Calculated properties

## Ga1 In1 O4 Zn1 (space group P2/m), interstitial S diffusion, with its cations ordered, path: the lowest for long-range travel along one line, charge +2
r²SCAN results
remark: a rival form or path lies close; not checked against measurements
diffusion barrier at -1.5% volume change under isotropic (hydrostatic) strain: 1.398 eV
diffusion barrier at +1.5% volume change under isotropic (hydrostatic) strain: 1.307 eV
diffusion barrier at -2% equibiaxial strain in the (001) plane: 1.141 eV
diffusion barrier at +2% equibiaxial strain in the (001) plane: 1.524 eV
migration energy at -1% strain under uniaxial stress along [100]: 1.320 eV
migration energy at +1% strain under uniaxial stress along [100]: 1.402 eV

## β-Ga2O3, C at the O position, -2 charge state, 4-fold coordinated O site, Cs symmetry
PBEsol at r2SCAN's lattice results
average distance between the defect C atom and 2 neighboring Ga atoms: 1.894 Å

## hydroxylated monoclinic ZrO2(-111), with 4.5 bridging OH per nm², reaction O-Zr(NMe2)3* + O3 → O-Zr(NMe2)2(NMeCH2-OOOH)* (oxidant's insertion; following O-H* + Zr(NMe2)4 → O-Zr(NMe2)3* + HNMe2; the grafted Zr is bonded to two O of the surface), 1.33 nm² cell
transition-state theory on HSE06-D3(BJ)//r2SCAN+rVV10 results
remark: not checked against measurements; a higher saddle may lie on the way; a lower path may exist; one determinant describes ozone poorly
log10 of the reaction rate per free site in s⁻¹ from the gas at 1 Torr and 400 °C: 4.0

## Co(CH2CHCH2)(CO)3 + Al(CH3)2Cl → CoCl(CO)3 + Al(CH2CHCH2)(CH3)2 ligand-exchange transition state in the gas phase, step 1 of 2 on the singlet surface
ωB97X-D3(BJ) results
distance between the Al and C atoms that become bonded in the reaction: 2.47 Å
Mayer bond order of the new Al–C bond made by the reaction: 0.51

## Al(100) slab, initially bare, with O surface coverage of 9.4 atoms per square nanometre, reaction O(g) → O(surface), in-plane supercell area: 1.27 nm2
RPBE//r2SCAN+rVV10 results
remark: r2SCAN+rVV10 missed its lab check; a rebuilt layer, which a real surface needn't reach
average ΔE of reaction over the coverage range from zero to the present coverage: -7.13 eV

## bare W(110), reaction [C4H10O3P]H* + HfCp(NMe2)3 → [C4H10O3P]Hf(C5H5)(NMe2)2* + HNMe2 (HfCp(NMe2)3 = (cyclopentadienyl)tris(dimethylamido)hafnium) at a full inhibitor layer of butylphosphonic acid (bound by BuPO3H2 → PC4H10O3* + ½ H2; 5.4 per nm²), less one molecule per cell,, 1.48 nm² cell
optB88-vdW//r2SCAN+rVV10 results
remark: not checked against measurements; a product has no bond to the surface, and might desorb; the reference layer relaxed to a lower form; the separated products may be too high
overall reaction energy, separated reactants to separated products: 0.16 eV

## Sc1 Si1 (space group Cmcm), Sc monovacancy
RPBE + dilute-defect thermodynamics with r2SCAN vibrations results
remark: the same calculation in r2SCAN missed its lab check on diffusion in compounds
log10 of the equilibrium defect concentration per lattice site at 400 °C in the stoichiometric crystal: -13.8
log10 c_eq (per lattice site) at 400 °C, Sc-rich by 0.2 at.%: -25.3
log10 c_eq (per lattice site) at 400 °C, Si-rich by 0.2 at.%: -6.3

## one Co adatom on Co(0001) with substitutional Ta at x = 0.25 in the first atomic layer
transition-state theory on RPBE results
remark: not checked against measurements; the added element's arrangement is assumed; the prefactor is assumed, and may be tenfold off
atomic exchange rate per path, adatom with surface atom, at 25 °C: 1.6e-07 s⁻¹
atomic exchange rate per path, adatom with surface atom, at 100 °C: 0.0013 s⁻¹
atomic exchange rate per path, adatom with surface atom, at 250 °C: 34 s⁻¹
atomic exchange rate per path, adatom with surface atom, at 400 °C: 9800 s⁻¹

## α-cristobalite SiO2(101) with 4.9 single silanols per nm², C atom (in C7H9O2Si; bonded to 2 C and Si) of the adsorbed product of the step O-SiPh(OMe)2* + H2O → O-SiPh(OH)(OMe)* + MeOH (earlier: SiPh(OMe)3 binds at O-H and loses OMe as MeOH), coverage 0.61 per nm²
PBEsol ΔSCF on r2SCAN+rVV10 geometries results
remark: not checked against measurements; the product may have lower forms
core-level C 1s binding-energy shift (relative to C bonded to 2 C and Si in gaseous SiPh(OMe)3): 0.08 eV

## B-substituted polar orthorhombic Hf0.5Zr0.5O2 with B on 12.5% of cation sites and 3.12% of the O sites vacant to compensate it, fully relaxed, one Hf14Zr14B4O62 SQS, uniform shift-across (SA) switching path through Pbcm, O passing through the cation planes
PBEsol results
remark: not checked against measurements
reaction energy of polarization switching, E_final − E_initial, without dopant rearrangement: -6.0 meV per formula unit
ferroelectric polarization P_s along c, half of the total reversal 2P_s: 79.0 μC cm⁻²

## hawleyite (CdS), W interstitial defect
r²SCAN results
nearest-neighbour distance d_NN of W (neighbour: S), charge +4: 2.33 Å
nearest-neighbour distance d_NN of W (neighbour: S), charge +2: 2.32 Å
nearest-neighbour distance d_NN of W (neighbour: S), charge +1: 2.37 Å

## Si(100)-(2×1) surface with every surface dimer terminated by one H per atom, etch step (*Ge)2(*GeH)SiF + HF(g) → (*Ge)(*GeH)SiF2 + *GeH (HF breaking the Si-Ge back bond; Ge in place of three of the site's Si neighbours), in-plane supercell area: 1.18 nm2
RPBE//r2SCAN+rVV10 results
remark: not checked against measurements
energy of adsorption before the reaction step (negative if bound): -0.06 eV
reaction energy with the separated reactants as the zero of energy: -0.24 eV

## amorphous Al2SiO5, one triplet O2 molecule, at one cell's bottleneck, in a ring of 4 Al, 2 Si and 6 O atoms, centred 1.46 Å from the nearest atom of the undisturbed glass, closest contact O to O 2.38 Å
transition-state theory on r2SCAN+rVV10 results
remark: not checked against measurements; a learned potential made the glass; the search can miss sites where the gas takes an electron or reacts; uncertain by an order of magnitude or more; a real film may be far more permeable
base-10 logarithm of the gas permeability of that cell in mol/(m·s·Pa) at 25 °C in the dilute limit: -56.6
base-10 logarithm of the gas permeability of that cell in mol/(m·s·Pa) at 200 °C in the dilute limit: -41.5
base-10 logarithm of the gas permeability of that cell in mol/(m·s·Pa) at 400 °C in the dilute limit: -33.7
base-10 logarithm of the gas permeability of that cell in mol/(m·s·Pa) at 900 °C in the dilute limit: -25.8

## N2 adsorbed on Ru(0001)-(2×2)-O with 0.25 ML O in hcp hollows, adsorbed as the whole molecule, 0.99 per square nanometre
rev-vdW-DF2 results
length of the shortest adsorbate-to-surface N-Ru bond: 1.99 Å

## dissociative electron capture by gaseous FeCl2 to give FeCl⁻ and atomic chlorine
B2GP-PLYP-D3(BJ)//ωB97X-D3(BJ) results
remark: not checked against measurements
0 K thermochemical limit for the reaction: 3.12 eV

## gas-phase reaction GaCl2Br → GaCl2 + Br
r2SCAN-D4//PBE0-D3(BJ) results
remark: not checked against measurements
bond dissociation enthalpy at 298 K: 341.0 kJ mol⁻¹